DFT results

r2SCAN+rVV10 predicts that a Pca2_1 HfO2 (011) slab in vacuum (8 cation layers) (polar c direction, ε_∥ = -1.5% (biaxial), each 36 Å² cell carrying 1 extra OH⁻ on its positive surface and 1 extra H⁺ on its negative surface) (remark: not checked against measurements; the bare film is only metastable; sensitive to the arrangement of H) has a ΔIP vs. bare film (bulk VBM reference, mean of both surfaces) of 0.10 eV.
r2SCAN+rVV10 predicts that a Pca2_1 ZrO2 (100) slab in vacuum (6 cation layers) (c as the polar axis, uptake of 2 NH3 per surface in a 26 Å² cell) (remark: not checked against measurements; the bare film is only metastable; sensitive to the arrangement of H) has a ΔIP vs. bare film (bulk VBM reference, mean of both surfaces) of -3.47 eV.
one-shot HSE06 on r2SCAN+rVV10 orbitals and geometries gives a free-standing Hf0.5Zr0.5O2 slab (parent phase: monoclinic P21/c, orientation: (101), cation layers: 8) (alternating Hf/Zr layers, coverage of 3 H2O per 41 Å² surface cell on each side) (remark: not checked against measurements; sensitive to the arrangement of H) a ΔIP vs. bare film (bulk VBM reference, mean of both surfaces) of -0.13 eV.